Calculated properties

Ba2P2S6 [P2_1/c], (011) surface plane, top layer BaS, then S
functional: r2SCAN+rVV10
Δz of surface S (positive away from the slab center): -0.12 Å
Δz of surface Ba (positive away from the slab center): -0.73 Å

Bi2InS4 [Pbam], (110) surface plane, top layer Bi, then S
functional: r²SCAN
Δz of surface Bi (positive away from the slab center): -0.12 Å

Heusler Co2FeGe, (111) surface plane, top layer a half layer of Ge, then Co
functional: r²SCAN
Δz of surface Ge (positive away from the slab center): -0.14 Å

Cu4ScTi [P4/mmm], (110) surface plane, top layer Cu4ScTi, then Cu4ScTi
functional: r²SCAN
Δz of surface Sc (positive away from the slab center): 0.24 Å
Δz of surface Ti (positive away from the slab center): -0.06 Å
Δz of surface Cu (positive away from the slab center): -0.10 Å

N4Ta2Y [Cmcm], (130) surface plane, top layer YN, then 2 N
functional: r²SCAN
Δz of surface N (positive away from the slab center): 0.07 Å
Δz of surface Y (positive away from the slab center): -0.08 Å

HHoSe [P-6m2], (11-22) surface plane, top layer a half layer of HHoSe, then HHoSe
functional: r²SCAN
Δz of surface H (positive away from the slab center): 0.36 Å
Δz of surface Ho (positive away from the slab center): -0.19 Å
Δz of surface Se (positive away from the slab center): 0.08 Å

MnCoAs [Pnma], (001) surface, ending in Mn over As
functional: r²SCAN
Δz of surface Mn (positive away from the slab center): -0.11 Å

NiO6Pt2 [P-31m], (0001) surface plane, top layer a half layer of Ni, then 3 O
functional: r²SCAN
Δz of surface Ni (positive away from the slab center): -0.57 Å

Co2Nb4PdSe12 [C2/m], (100) surface plane, top layer Se (out of NbSe), then a half layer of Se, Nb, Co, a half layer of Se, NbSe (out of NbSe2) and Se
functional: r2SCAN+rVV10
Δz of surface Se (positive away from the slab center): -0.23 Å

HfNi2Pt [P4/mmm], (111) surface plane, top layer HfNi2Pt, then HfNi2Pt
functional: r²SCAN
Δz of surface Hf (positive away from the slab center): -0.03 Å
Δz of surface Pt (positive away from the slab center): -0.01 Å
Δz of surface Ni (positive away from the slab center): -0.09 Å

K3SbSe3 [P2_13], (110) surface plane, top layer Se, then K
functional: r2SCAN+rVV10
Δz of surface Se (positive away from the slab center): -0.08 Å

AsKZn [P6_3/mmc], (11-20) surface plane, top layer a half layer of AsKZn, then AsKZn
functional: r2SCAN+rVV10
Δz of surface K (positive away from the slab center): 0.19 Å
Δz of surface Zn (positive away from the slab center): -0.62 Å
Δz of surface As (positive away from the slab center): 0.20 Å

Al5Rh2 [P6_3/mmc], (10-11) surface plane, top layer a half layer of Al, then Al and 2 Rh
functional: r²SCAN
Δz of surface Al (positive away from the slab center): -0.07 Å

Si3W5 [I4/mcm], (100) surface plane, top layer W, then Si
functional: r²SCAN
Δz of surface W (positive away from the slab center): -0.37 Å

HgKS3Sb [C2/c], (111) surface plane, top layer S, then Hg
functional: r2SCAN+rVV10
Δz of surface S (positive away from the slab center): 0.06 Å

La2Pd3AlSi4 [P-4m2], (112) surface, ending in Pd over Si
functional: r²SCAN
Δz of surface Pd (positive away from the slab center): -0.33 Å

Bi4Sc5Te [I4/m], (110) surface plane, top layer a half layer of ScTe, then ScBi
functional: r2SCAN+rVV10
Δz of surface Sc (positive away from the slab center): -0.35 Å
Δz of surface Te (positive away from the slab center): 0.09 Å

Mn2TaS6 [C2/m], (20-3) surface, ending in S (out of TaS2) over S (out of MnS2), MnS (out of MnS2), TaS (out of TaS2) and S
functional: r2SCAN+rVV10
Δz of surface S (positive away from the slab center): -0.64 Å

BaCu2P4 [Fddd], (133) surface plane, top layer CuP2, then P
functional: r²SCAN
Δz of surface Cu (positive away from the slab center): -0.52 Å
Δz of surface P (positive away from the slab center): 0.07 Å

CuP2Sm [I4/mmm], (105) surface plane, top layer a half layer of P, then Cu
functional: r²SCAN
Δz of surface P (positive away from the slab center): -0.10 Å

C6H12N2O6P2Zn2 [P2_1/c], (10-1) surface plane, top layer H, then a half layer of C, N and OH
functional: r2SCAN+rVV10
Δz of surface H (positive away from the slab center): 0.17 Å

AuGa5Te8 [C2], (100) surface plane, top layer a half layer of Te, then Ga
functional: r2SCAN+rVV10
Δz of surface Te (positive away from the slab center): -0.03 Å

HfO4V [C2/m], (001) surface plane, top layer O, then O and HfV
functional: r2SCAN+U
Δz of surface O (positive away from the slab center): -0.05 Å

MgN2Zr [I4_1/amd], (100) surface plane, top layer MgN2Zr, then MgN2Zr
functional: r²SCAN
Δz of surface Mg (positive away from the slab center): -0.04 Å
Δz of surface Zr (positive away from the slab center): -0.08 Å
Δz of surface N (positive away from the slab center): -0.03 Å